Calculated properties

## CoLaGe<sub>3</sub> (space group I4mm)
BEEF-vdW results
net magnetization: 0.0 μB per atom

## CuAg<sub>3</sub>S<sub>2</sub> (space group I4<sub>1</sub>/amd)
BLYP results
remark: it relaxed far from the starting structure
formation energy from the elements: -0.1 eV/atom